Simulation summary

Formula	System	Method	Remark	Result
c-silicon	interstitial rhodium atom, ground-state configuration in each charge state	DD-r2SCAN	-	lowest principal elastic dipole moment at charge -1 and EF = Ev (positive sign: defect expands the lattice) 2.0 eV; intermediate principal value of the elastic dipole tensor (positive = expansive) for charge state -1, Fermi level at the VBM 3.5 eV; largest principal value of the elastic dipole tensor in charge state -1 with the Fermi level at the VBM (positive for lattice expansion) 3.5 eV
3C-silicon carbide	interstitial nitrogen atom, in the lowest-energy configuration along its migration path	GGA-PBEsol	a rival form or path lies close; not checked against measurements	lowest principal elastic dipole moment at charge 0 (positive sign: defect expands the lattice) 8.5 eV; intermediate principal elastic dipole component, charge 0 (sign convention: positive = expansive) 11.3 eV; maximum eigenvalue of the elastic dipole tensor Pij for q = 0 (positive = expansive) 26.5 eV